DFT results

Formula & Symmetry & Case & Functional & Result \\
\hline
Au₅Pd & #155 & - & LDA & calculated density 18.38 g/cm3; mean nearest-neighbour (NN) spacing 2.822 Å; a 4.895 Å; unit-cell edge length c 14.25 Å; average Pd-site bond length (12 nearest neighbors) 2.852 Å \\
HfTa₂N₃ & #164 & - & PBE & calculated density 14.59 g/cm3; mean nearest-neighbour (NN) spacing 2.223 Å; a 3.151 Å; unit-cell edge length c 7.709 Å; average Ta-site bond length (6 nearest neighbors) 2.219 Å \\
Ga₂PCl & #166 & - & PBE & calculated density 4.128 g/cm3; mean nearest-neighbour (NN) spacing 2.659 Å; a 3.846 Å; unit-cell edge length c 19.40 Å; average Ga-site bond length (3 nearest neighbors) 2.556 Å \\
MgLa₂MoO₆ & #148 & - & PBE & calculated density 6.413 g/cm3; mean nearest-neighbour (NN) spacing 2.108 Å; a 5.715 Å; unit-cell edge length c 13.57 Å; average Mo-site bond length (6 nearest neighbors) 2.029 Å \\
SrCdPb2S6 & I-42m & - & PBEsol & calculated density 5.080 g/cm3; mean nearest-neighbour (NN) spacing 2.558 Å; a 6.800 Å; unit-cell edge length c 11.41 Å; average Cd-site bond length (4 nearest neighbors) 3.033 Å \\
LuGa₂AlO₆ & #146 & - & PBEsol & calculated density 7.175 g/cm3; mean nearest-neighbour (NN) spacing 1.932 Å; a 5.081 Å; unit-cell edge length c 13.58 Å; average Lu-site bond length (6 nearest neighbors) 2.203 Å \\
Sc₂BiRuO₆ & #146 & - & PBEsol & calculated density 6.787 g/cm3; mean nearest-neighbour (NN) spacing 2.071 Å; a 5.435 Å; unit-cell edge length c 14.23 Å; average Ru-site bond length (6 nearest neighbors) 2.052 Å \\
MoW₃ & #225 & (001) in-plane biaxial strain of -2% & PBEsol & calculated density 17.70 g/cm3; mean nearest-neighbour (NN) spacing 2.703 Å; distance from molybdenum to the closest atom in its first coordination shell 2.703 Å; maximum distance from Mo to its first-shell neighbors 2.703 Å; perpendicular strain ε_⊥ along the (001) normal 1.558 % \\